Computed values

- HfSe4Sn (P-3m1, No. 164): rev-vdW-DF2 average volume per atom 25.7 Å3/atom
- BeSeTeZn (Pmm2, No. 25): r²SCAN+D3(BJ) average volume per atom 22.2 Å3/atom
- O4Pb2Sn (I4/mmm, No. 139), at a pressure of 12 GPa: DFT-HSE06 average volume per atom 14.0 Å3/atom
- Au4BiIn2Sb (Fmmm, No. 69): DFT-r2SCAN (remark: doubtful: it relaxed to a cell whose proportions differ from the given one's by over 8%) average volume per atom 23.8 Å3/atom
- AlPd2Pt (Fmmm, No. 69): EAM (force field) (remark: doubtful) average volume per atom 14.9 Å3/atom
- CuCoSnSe4 (Imma), +2% biaxial strain in the (001) plane: PET-OMAD-S (machine-learned potential) average volume per atom 20.7 Å3/atom
- Al2Cu2Pd2TiZr (P-4m2, No. 115): r²SCAN-L average volume per atom 15.2 Å3/atom
- CuGa3Y2Zn4 (P-4m2, No. 115): DFT (LDA) average volume per atom 16.6 Å3/atom
- TiCuAgF8 (P3m1), at 4 GPa: DFT-PBEsol (remark: doubtful) average volume per atom 12.3 Å3/atom
- Hg2Mg3S4Se (I-4m2, No. 119): DFT-PBEsol average volume per atom 24.3 Å3/atom
- Ag2ZnSiS4 (I-4), -3% biaxial strain in the (001) plane: DFT-r2SCAN average volume per atom 20.4 Å3/atom
- CoPd2NiGe8 (C2): DFT-PBEsol average volume per atom 15.7 Å3/atom
- MoNbW5 (Fmm2, No. 42): PET-MAD-S 1.6 (machine-learned potential) average volume per atom 16.2 Å3/atom
- AgAu6Ti (C2/m, No. 12): DFT-r2SCAN average volume per atom 17.2 Å3/atom
- ScTi3Bi2P2 (P-3m1), P3m1 order with 2% unlike pairs: DFT-PBEsol average volume per atom 19.1 Å3/atom
- MnSe2Te4W2 (P3m1, No. 156): r²SCAN+rVV10 (remark: not the ground state) average volume per atom 24.9 Å3/atom
- ordered Hf0.5Zr0.5O2 (Cmmm, No. 65): DFT-r2SCAN average volume per atom 12.6 Å3/atom
- C7H5As (Pc, No. 7): HSE06+D3 average volume per atom 12.9 Å3/atom
- Mo3Ti5 (P4/mmm, No. 123): MS-B86bl average volume per atom 16.3 Å3/atom
- ordered Cd0.625Hg0.375S (P3m1, No. 156), P3m1 ordered phase, 25% dissimilar pairs: PET-OMat-S (machine-learned potential) average volume per atom 26.5 Å3/atom
- AgI6MnSnTl (R3, No. 146): DFT-PBEsol average volume per atom 35.7 Å3/atom
- AsTe2 (R-3m, No. 166): HSE06+D3(BJ) average volume per atom 25.5 Å3/atom
- Mo2Se3Te5W2 (Cm, No. 8), at a pressure of 2 GPa: r²SCAN+rVV10 average volume per atom 22.8 Å3/atom
- B3Hf2 (Cmcm, No. 63): MS-PBEl average volume per atom 11.0 Å3/atom